(11$\bar{2}$0)-oriented PdNiIn$_{2}$Bi surface (P3m1), 6.7 Å film; r2SCAN+rVV10; work function: 4.28 eV
FeAu$_{4}$, slab model of the (101) surface, about 8 Å thick ({551} on the underlying cubic axes), with Hg for the outermost Au; GGA-PBEsol; net moment: 0.61 μB/atom
beta-Hg (I4/mmm), neutral C interstitial defect (C$_\text{i}$), 32-atom cell; r²SCAN (remark: doubtful: it relaxed to a cell whose proportions differ from the given one's by over 8%); density of states within about 0.4 eV of the Fermi level: 0.243 states/eV per atom
NbV$_{3}$Mo$_{2}$Si$_{4}$ (Amm2); GGA-PBEsol; energy of formation: -0.50 eV/atom
InGaSe3 (Cc); HSE06; lattice constant a: 7.007 Å; lattice constant b: 12.14 Å; lattice constant c: 7.016 Å
Cd$_{7}$ZnSe$_{5}$Te$_{3}$ (Pm), Cl at the Se position (Cl$_\text{Se}$) (site 2 of 5), 1 in 10; r²SCAN; substitution energy: 0.66 eV
Al$_{3}$PAs$_{2}$ (Imm2); r²SCAN; hole mass (harmonic mean over directions): 0.343 m_e
Pd$_{3}$In$_{7}$ (Im$\bar{3}$m); r²SCAN; density of states within about 0.4 eV of the Fermi level: 0.217 states/eV per atom
CoPt$_{3}$ (I4/mmm), Zn at the Co position (Zn$_\text{Co}$), 1 in 8; GGA-PBEsol; lattice constant a: 3.830 Å; lattice constant c: 7.710 Å; mean distance from the doped site to its 12 nearest neighbours: 2.734 Å; change in volume per atom: 0.510 %
NaTi$_{5}$Se$_{8}$ (C2/m), neutral Ti vacancy defect (Vac$_\text{Ti}$) (site 3 of 3), 28-atom cell, from the pure elements; PET-OMAD-S (machine-learned potential); defect formation energy: 2.50 eV
LaSbP2 (Cm), Ba substituting for La, 1 in 9; BEEF-vdW (remark: doubtful: it includes the strain energy of another functional's geometry); substitution energy: 1.59 eV
(11$\bar{2}$0)-oriented Ce$_{2}$O$_{2}$S surface (P$\bar{3}$m1), 3.9 Å film; GGA-PBEsol; mean distance to the nearest neighbour: 2.278 Å; distance between the film's outermost nuclei: 2.039 Å; shortest distance between two atoms: 2.145 Å